Formula	Case	Functional	Remark	Bond length O-W [Å]	Height above the adsorbate-free surface's top heavy atom [Å]
a-Al2O3 (7.2 OH/nm²)	O atom (bonded to W) of intact adsorbed WOCl4, coverage 0.90 per nm²	r2SCAN+rVV10	one small patch, and a learned potential made the glass; the surface is metastable, as it has a lower form; a bond of the surface opens	1.68	2.3